{"formula": "Y4O5S", "sg": "P-3m1, No. 164", "case": "wavelength: 266, thickness: 1000, diameter: 30, bias: 2, gap: HSE06, bands: semilocal", "xc": "HSE06, with r2SCAN's spin-orbit correction", "theoretical band gap energy E_g of the photodiode material [eV]": 4.21}
{"formula": "RbCuSe", "sg": "P63/mmc, No. 194", "case": "wavelength: 980, thickness: 1500, diameter: 20, bias: 2, gap: HSE06, bands: hse06", "xc": "HSE06, with r2SCAN's spin-orbit correction", "theoretical band gap energy E_g of the photodiode material [eV]": 1.31}
{"formula": "MgInAlSnSb4", "sg": "I-4, No. 82", "case": "wavelength: 850, thickness: 1000, diameter: 20, bias: 1, gap: HSE06, bands: hse06", "xc": "HSE06, with r2SCAN's spin-orbit correction", "theoretical band gap energy E_g of the photodiode material [eV]": 0.87}
{"formula": "CaLaAs2", "sg": "P63/mmc, No. 194", "case": "wavelength: 850, thickness: 1500, diameter: 20, bias: 2, gap: HSE06, bands: hse06", "xc": "HSE06, with r2SCAN's spin-orbit correction", "theoretical band gap energy E_g of the photodiode material [eV]": 0.69}